| Crystal | Space group | System | Method | Remark | Result |
|---|---|---|---|---|---|
| polar orthorhombic (Pca21) Hf0.5Zr0.5O2 with La on 12.5% of the cation sites and Nb on 12.5% of the cation sites | - | stress-free, one quasi-random Hf12Zr12La4Nb4O64 cell, uniform polarization reversal with oxygen crossing the cation planes, through Pbcm | r2SCAN+rVV10 | not checked against measurements | barrier height for polarization switching 108.9 meV per formula unit; reaction energy of polarization switching, E_final − E_initial, without dopant rearrangement 4.0 meV per formula unit; spontaneous polarization P_s (half the switched charge along c) 68.7 μC/cm2 |
| O vacancy near the interface between amorphous Al2O3 and bixbyite In2O3(001), Al2O3 on top | - | 7.3 Å into the bixbyite In2O3 from interface 1, at a site bonded to 4 In | hybrid DFT (HSE06) | one site in one model | M_tot (spin) for charge state 0 0.00 μ_B; closest In–In distance across the vacancy at charge 0 3.35 Å |
| bare Ru(0001) | - | bis(cyclopentadienyl)ruthenium adsorbed on a full inhibitor layer of butanal (bound by butanal → C4H7O* + ½ H2; 3.8 per nm²), 1.57 nm² cell | r2SCAN+rVV10 | not checked against measurements | energy of molecular adsorption, with negative values meaning bound -0.72 eV |
| amorphous Si2N2O slab bearing NH2 (1.7 nm⁻²), OH (3.4 nm⁻²) and NH (3.4 nm⁻²) | - | reaction O-H* + BCl3 → O-BCl2* + HCl, supercell area 1.18 nm², p_gas = 10 Pa | transition-state theory on optB88-vdW//r2SCAN+rVV10 | r2SCAN+rVV10 missed its lab check on sticking probabilities; a lower path may exist; a proton moves first, over the path's highest saddle; includes a surface proton's move; its edge-sharing tetrahedra may be unusually reactive; one patch of a glass that a learned potential made; the slab has a lower form | Arrhenius activation energy for reaction from the adsorbed state (250 °C) 0.21 eV; log10 of the first-order rate constant for reaction of the adsorbed species, in s⁻¹, at 250 °C 11.3 |
| α-quartz SiO2 | P3221 | interstitial O next to interstitial O, charge -1, spin 1/2, about C1 symmetry, nucleus: Si with 4 O at 1.61 to 1.62 Å, 2.92 Å from the atom with the most spin | PBEsol on HSE06 geometries | - | Voronoi spin population of the atom 0.001 electrons |
| 5L-WSe2 in the AbA/BcB/AbA/BaB/AbA stacking configuration | - | stacking listed bottom to top, anions in uppercase | rev-vdW-DF2 | not checked against measurements | ΔV (electrostatic potential averaged over atomic sites, layer 2 − layer 1, counted from the bottom) -40.7 mV; ΔV (electrostatic potential averaged over atomic sites, layer 3 − layer 2, counted from the bottom) 50.5 mV; ΔV (electrostatic potential averaged over atomic sites, layer 4 − layer 3, counted from the bottom) 0.5 mV; ΔV (electrostatic potential averaged over atomic sites, layer 5 − layer 4, counted from the bottom) -9.7 mV |
| w-GaN with 18.8% Ti and 6.25% compensating vacancies on the cation sublattice | - | σ = 0, single SQS configuration, Ga36Ti9N48 | DFT (LDA) | not checked against measurements | κ_⊥ (static, perpendicular to c, fixed strain) 10.89; ε_33^S (static) 12.97 |
| ethanethiol adsorbed on clean In0.5Ga0.5As(110) | - | 0.69 intact molecules per nm² | r2SCAN+rVV10 | the alloy is an ordered stand-in | length of the shortest adsorbate-to-surface S-Ga bond 2.50 Å; maximum change in S–H bond length upon adsorption 0.026 Å |